| Crystal | Symmetry | Case | Functional | Remark | Result |
|---|---|---|---|---|---|
| HfZrMo$_{4}$O$_{16}$ | C2/m, No. 12 | - | PBEsol | - | lattice constant a 14.71 Å; lattice constant b 5.966 Å; lattice constant c 9.772 Å; density 4.211 g/cm³; mean distance to the nearest neighbour 1.793 Å; β of the conventional cell 123.2 ° |
| LaHBrI | P$\bar{3}$m1, No. 164 | - | G0W0+BSE | doubtful | binding energy of the lowest direct exciton 0.488 eV; refractive index at 589 nm with excitons 2.178 |
| Pd$_{3}$Si$_{4}$ | R$\bar{3}$m, No. 166 | +2.4% biaxial strain in the (0001) plane, other dimensions held | r²SCAN | - | density of states within about 0.2 eV of the Fermi level 0.321 states/eV per atom; energy relative to the unstrained cell 17.30 meV/atom; mean in-plane stress, positive in tension 6.935 GPa |
| Cr2Os | Fd-3m | - | HSE06 | - | theoretical band gap 0.00 eV |
| CaPdCuGa$_{2}$ | I$\bar{4}$m2, No. 119 | at 5 GPa | r²SCAN | - | volume 17.3 Å³/atom |
| SbN3 | R3 | - | PBEsol | - | median energy of the optical transitions 3.149 eV |
| RbHfBr$_{3}$ | P6$_{3}$/mmc, No. 194 | - | rev-vdW-DF2 | doubtful: it includes the strain energy of another functional's geometry | formation energy -1.48 eV/atom |
| Li$_{8}$Cu | I4/mmm, No. 139 | +2% biaxial strain in the (100) plane | HSE06 | - | density of states within about 0.2 eV of the Fermi level 0.380 states/eV per atom |
| MoWCo$_{4}$Ni$_{2}$ | Cmmm, No. 65 | -2.4% biaxial strain in the (010) plane | r²SCAN | - | density of states within about 0.2 eV of the Fermi level 1.061 states/eV per atom; energy relative to the unstrained cell 16.89 meV/atom; mean in-plane stress, positive in tension -10.38 GPa |
| C6H7FO3 | P1 | at 4 GPa | r2SCAN+rVV10 | - | mean electron effective mass 1.87 m_e |
| SnGe | C2/m, No. 12 | +1.6% biaxial strain in the (001) plane | r²SCAN | - | longest distance from Sn to its first shell of neighbours 2.843 Å; strain normal to the (001) plane -1.046 % |
| Ta$_{3}$CuAu$_{2}$Zn$_{6}$ | Cmmm, No. 65 | - | rMS-RPBEl | - | volume 15.2 Å³/atom |
| BaMoBiO$_{6}$ | P312, No. 149 | - | LAK | - | density of states within about 0.2 eV of the Fermi level 0.296 states/eV per atom |
| Sr$_{4}$HgPb$_{2}$ | R$\bar{3}$m, No. 166 | - | SevenNet-l3i5 (machine-learned potential) | - | bulk modulus 26 GPa |
| C$_{6}$H$_{10}$Cl$_{4}$N$_{4}$Pt | P$\bar{1}$, No. 2 | - | r2SCAN+rVV10 | - | mean electron effective mass 2.58 m_e |
| Sr$_{2}$ZrTiO$_{6}$ | Fm$\bar{3}$m, No. 225 | - | PBEsol | - | volume 12.9 Å³/atom |
| V$_{3}$NbW$_{2}$Ag$_{2}$ | Pmm2, No. 25 | at 3 GPa | HSE06 | - | density of states within about 0.2 eV of the Fermi level 0.782 states/eV per atom |
| TiCr$_{2}$NbO$_{8}$ | C222, No. 21 | - | v2-sregTM | - | net magnetic moment 0.42 μB/atom |
| Ta$_{4}$Mn | I4/m, No. 87 | - | r²SCAN | - | volume 16.6 Å³/atom |
| Ba$_{6}$MoWO$_{12}$ | R$\bar{3}$, No. 148 | +2% biaxial strain in the (10-10) plane, other dimensions held | LDA | - | theoretical band gap 2.53 eV |
| TiCu$_{5}$ | F$\bar{4}$3m, No. 216 | +0.5% uniaxial strain along [110] | r2SCAN+D3(BJ) | - | theoretical band gap 0.00 eV |
| Hf$_{2}$SiGeO$_{8}$ | Pmma, No. 51 | - | HSE06 | - | volume 10.4 Å³/atom |
| Ca$_{3}$HfMoO$_{7}$ | I4mm, No. 107 | - | PBEsol | - | density of states within about 0.4 eV of the Fermi level 0.246 states/eV per atom |
| Mo$_{3}$Pt$_{4}$Co | Cmm2, No. 35 | - | PBEsol | - | lowest optical phonon at the zone centre (negative if imaginary) 83.66 cm⁻¹ |